Q: What does DFT (r2SCAN) give for N_O-H complex near the a-HfO2/a-InGa3Zn2O8 interface (depth in a-InGa3Zn2O8 = 6.4 Å, relative to interface 1) (remark: one site in one model; shallow levels aren't counted; the passivant doesn't stay bonded at the defect; includes a wider rearrangement of the stack; its depth differs with its charge)?
A: The stable charge with the Fermi level at the VBM of amorphous InGa3Zn2O8 is 2 e and the stable charge with the Fermi level at the CBM of amorphous InGa3Zn2O8 is 0.00 e.